{"compound": "Ga replacing Si near the interface of Si3N4 on the polar Al0.25Ga0.75N surfaces", "system": "5.6 Å into the amorphous Si3N4 from interface 1, the metal face, (0001), of Al0.25Ga0.75N against Si3N4, at a site bonded to 4 N, Fermi level at the VBM of Al0.25Ga0.75N, against α-Ga and Si", "method": "r²SCAN", "remark": "one site in one model; includes a wider rearrangement of the stack; not checked against measurements", "E_form(q = +1) [eV]": 0.99}
{"compound": "additional iridium atom in the amorphous La2O3 matrix", "system": "net charge +1, mean of the cells", "method": "DD-PBE0 on r2SCAN geometries", "remark": "not checked against measurements; a learned potential made the glass; the glass settles at the lowest site, which raises the barrier", "ΔE‡ for 10 Å migration from the lowest-energy site [eV]": 4.15}
{"compound": "dissociation Si2H6* → SiH3SiH2* + H* on the mixed Ru/Si-terminated RuSi(110) surface (CsCl structure) precovered with 3.1 PF3 per nm²", "system": "surface cell area 0.97 nm²", "method": "optB88-vdW//rev-vdW-DF2", "remark": "the same calculation in rev-vdW-DF2 missed its lab check on clean surfaces' barriers; an adsorbate has partly split", "activation energy of the reverse reaction from the separately adsorbed products [eV]": 0.94}
{"compound": "reaction Ti(CH3)2Cp2* + H* → Ti(CH3)Cp2* + CH4* on Si/Ti-terminated Ti5Si3(0001)", "method": "RPBE//rev-vdW-DF2", "remark": "the program warned about an electronic state", "reaction barrier referenced to the separately adsorbed reactants [eV]": 1.75}
{"compound": "3C-gallium(III) phosphide", "system": "v_Ga, N↑ − N↓ equivalent to 3 μB at q = 0 and 2 μB at q = -1", "method": "r²SCAN", "remark": "the spin is unsure; such energies were too low in their lab check", "vertical PL energy, conduction band electron captured by the defect at q = 0 [eV]": 1.32, "vertical photoionization energy for electron emission from charge state -1 [eV]": 1.73, "vertical luminescence energy for valence-band hole capture, initial defect charge -1 [eV]": 0.12, "vertical photoionization energy for hole emission from charge state 0 [eV]": 0.53}
{"compound": "amorphous 1:4:1 indium-gallium-zinc oxide", "system": "In atom (neighbours O at 2.11, 2.20, 2.22, 2.25, 2.28 and 2.29 Å; nearest metal Ga at 3.28 Å; 6.25 Å from the defect) at an O vacancy with one H 4.3 Å away (charge 0; as H on metal; the missing O was bonded to 3 Ga; the metals nearest to the vacant site are Ga at 1.7 Å, Zn at 2.0 Å, In at 2.1 Å, Ga at 3.1 Å and Zn at 3.4 Å)", "method": "r²SCAN", "remark": "a learned potential made the glass; this form is never the stable one in HSE06", "local s spin magnetization inside the PAW sphere [electrons]": 0.001, "n_p↑ − n_p↓ within the atomic PAW sphere [electrons]": 0.000, "local d spin magnetization in the PAW sphere [electrons]": 0.000}
{"compound": "AlSc", "space_group": "#221", "system": "unsupported 3.02-nm-thick nanosheet with (111) faces, made, 31 atomic layers, Al-terminated on both sides, T = 300 K, transport along [1-21]", "method": "r²SCAN", "remark": "not checked against measurements", "ballistic electrical conductance per unit transverse length [G₀/nm]": 9.30, "ballistic conductance per unit area [×10¹⁵ S/m²]": 0.239, "ballistic conductance per unit area relative to bulk": 0.624, "conductivity relative to bulk at the same constant relaxation time": 0.430}
{"compound": "amorphous Ga-Zn mixed oxide with a molar Ga-to-Zn ratio of 1:2", "system": "Ga atom (bonded to 4 O at 1.81 to 1.97 Å), defect-free, melt-quenched sample 3", "method": "HSE06 on r2SCAN geometries", "remark": "such values missed their lab check; a learned potential made the glass", "quadrupole interaction constant C_Q of the ⁷¹Ga nucleus [MHz]": 26.4}